First-principles data

| Formula | Space group | System | Theory | Result |
|---|---|---|---|---|
| (110)-oriented Hf5Se4 surface | I4/m, #87 | slab thickness = 21.9 Å | HSE12 | work function Φ 3.40 eV |
| AgPd2Zr | P4/mmm, #123 | - | SevenNet-0 (machine-learned potential) | formation energy per atom -0.47 eV atom⁻¹ |